PET-OMAD-S (machine-learned potential) run on Ge5SnS4Se2 [P-3m1] (remark: without LO-TO splitting) finished: highest zone-center phonon frequency = 234 cm-1